BaPt₄Ge₁₂ (Im3̄, #204), neutral missing Pt atom, platinum chemical potential at its upper limit | r²SCAN (remark: ends as Ge on Pt's site beside a vacancy of Ge) | unrelaxed formation energy E_f: 3.51 eV | ΔM_net: 0.0 Bohr magnetons
NiCo4VS8 (R3m), neutral Ni vacancy, Ni-rich | r²SCAN | unrelaxed formation energy E_f: 0.87 eV | ΔM_net: 0.0 Bohr magnetons
Zr2InC MAX phase (P63/mmc), neutral C vacancy, C-rich | r²SCAN | unrelaxed formation energy E_f: 3.71 eV | ΔM_net: 0.0 Bohr magnetons
pyrochlore yttrium ruthenate, neutral missing O atom, at (0.41, 0.12, 0.12), Wyckoff 48f, μ_O at the O-rich limit | r²SCAN | unrelaxed formation energy E_f: 4.66 eV | ΔM_net: 0.0 Bohr magnetons
MgZn₇O₈ (Cm, #8), neutral missing Zn atom, 2a position, fractional coordinates 0.58, 0, 0.67, zinc-rich environment | r²SCAN | unrelaxed formation energy E_f: 6.73 eV | ΔM_net: 2 Bohr magnetons
Zr4NiP (P4/mcc), neutral Zr vacancy, Zr-rich | r²SCAN | unrelaxed formation energy E_f: 3.51 eV | ΔM_net: 0.0 Bohr magnetons
hexagonal yttrium disilicide, neutral missing Si atom, silicon chemical potential at its upper limit | r²SCAN | unrelaxed formation energy E_f: -0.43 eV
Ti₃SnO₈ (Immm, #71), neutral missing Ti atom, titanium-rich environment, lattice site 4f at (x, y, z) = (0.25, 0.5, 0) | r²SCAN | unrelaxed formation energy E_f: 17.69 eV | ΔM_net: 2 Bohr magnetons
AgZn₂InTe₄ (I4̄2m, #121), neutral missing Ag atom, silver chemical potential at its upper limit | r2SCAN+rVV10 | unrelaxed formation energy E_f: 0.95 eV
Ta₂Cr₂C₃ (C2/m, #12), neutral missing Cr atom, chromium chemical potential at its upper limit | r²SCAN | unrelaxed formation energy E_f: 3.06 eV | ΔM_net: 1 Bohr magnetons
Sc₂TiRh₅B₂ (P4/mbm, #127), neutral missing Rh atom, Wyckoff position 2c at (0, 0.5, 0.5), Rh-rich limit | r²SCAN | unrelaxed formation energy E_f: 2.91 eV | ΔM_net: 0.0 Bohr magnetons
Ba₂GaTaO₆ (Fm3̄m, #225), neutral missing Ba atom, barium chemical potential at its upper limit | r²SCAN | unrelaxed formation energy E_f: 10.58 eV | ΔM_net: 0.0 Bohr magnetons
α-zirconium tungstate, neutral missing O atom, 4a position, fractional coordinates 0.48, 0.48, 0.48, oxygen-rich environment | r²SCAN | unrelaxed formation energy E_f: 6.01 eV | ΔM_net: 2 Bohr magnetons
SrZn₅ (P6/mmm, #191), neutral missing Sr atom, strontium chemical potential at its upper limit | r²SCAN | unrelaxed formation energy E_f: 2.86 eV
HfSiSe (P4/nmm), neutral Si vacancy, Si-rich | r²SCAN | unrelaxed formation energy E_f: 2.38 eV
Ti₅Mn₄Au (P4/mmm, #123), neutral missing Au atom, gold chemical potential at its upper limit | r²SCAN | unrelaxed formation energy E_f: 1.89 eV | ΔM_net: 0.5 Bohr magnetons